Y2Pt3AgGa4 (P-4m2) was studied in r²SCAN (remark: metallic, and in good metals electrons carry most of the heat), where its K/G equals 4.35, its longitudinal sound velocity equals 4.04 km/s, its transverse elastic wave velocity v_t equals 1.70 km/s, its mean sound velocity v_m equals 1.92 km/s, its θ_Debye equals 215 K and its κ_ph,min equals 0.59 W m-1 K-1.
Within r²SCAN, Ti2RhAuAl2 (P-6m2) (remark: metallic, and in good metals electrons carry most of the heat) is found to have a K/G of 2.71, a longitudinal sound velocity of 5.29 km/s, a transverse elastic wave velocity v_t of 2.63 km/s, a mean sound velocity v_m of 2.95 km/s, a θ_Debye of 352 K and a κ_ph,min of 0.94 W m-1 K-1.
Within r²SCAN, LaY5Al3 (P-62m) (remark: metallic, and in good metals electrons carry most of the heat) is found to have a K/G of 1.67, a longitudinal sound velocity of 4.62 km/s, a transverse elastic wave velocity v_t of 2.66 km/s, a mean sound velocity v_m of 2.96 km/s, a θ_Debye of 293 K and a κ_ph,min of 0.61 W m-1 K-1.
Within r²SCAN+U, PbFe3(P2O7)2 (P2_1/c) is found to have a K/G of 2.07, a longitudinal sound velocity of 5.92 km/s, a transverse elastic wave velocity v_t of 3.20 km/s, a mean sound velocity v_m of 3.58 km/s, a θ_Debye of 466 K and a κ_ph,min of 1.3 W m-1 K-1.
Within r²SCAN, CrRh4Ga3 (R-3m) (remark: metallic, and in good metals electrons carry most of the heat) is found to have a K/G of 2.42, a longitudinal sound velocity of 5.58 km/s, a transverse elastic wave velocity v_t of 2.88 km/s, a mean sound velocity v_m of 3.23 km/s, a θ_Debye of 403 K and a κ_ph,min of 1.1 W m-1 K-1.
TaNb2Pd (Cmmm) was studied in r²SCAN (remark: metallic, and in good metals electrons carry most of the heat), where its K/G equals 3.07, its longitudinal sound velocity equals 4.92 km/s, its transverse elastic wave velocity v_t equals 2.34 km/s, its mean sound velocity v_m equals 2.63 km/s, its θ_Debye equals 304 K and its κ_ph,min equals 0.80 W m-1 K-1.
Sr2Pd3PtGe4 (P-4m2) was studied in r²SCAN (remark: metallic, and in good metals electrons carry most of the heat), where its K/G equals 2.98, its longitudinal sound velocity equals 4.09 km/s, its transverse elastic wave velocity v_t equals 1.97 km/s, its mean sound velocity v_m equals 2.22 km/s, its θ_Debye equals 244 K and its κ_ph,min equals 0.61 W m-1 K-1.
Mn17S18 (R-3m) was studied in r²SCAN (remark: metallic, and in good metals electrons carry most of the heat), where its K/G equals 2.83, its longitudinal sound velocity equals 5.08 km/s, its transverse elastic wave velocity v_t equals 2.49 km/s, its mean sound velocity v_m equals 2.79 km/s, its θ_Debye equals 322 K and its κ_ph,min equals 0.84 W m-1 K-1.